{"compound": "AlB2-type ZrB₂", "space_group": "No. 191", "experiment": "resistivity 9.2 μΩ cm (AlB2 type, 293 K)", "method": "GGA-PBEsol", "phonon-limited resistivity at 300 K [μΩ cm]": 5}
{"compound": "BaNi₃Zn₂", "space_group": "No. 191", "method": "GGA-PBEsol", "phonon-limited resistivity at 300 K [μΩ cm]": 14}